DFT results

OFR2 predicts that HfFe5B2 in Immm has an electronic DOS in a window of about ±0.4 eV centered on the Fermi energy of 0.572 states/eV per atom, a spin polarisation near the Fermi level of -19.59 % and a largest local magnetic moment (spin contribution) of 1.993 Bohr magnetons.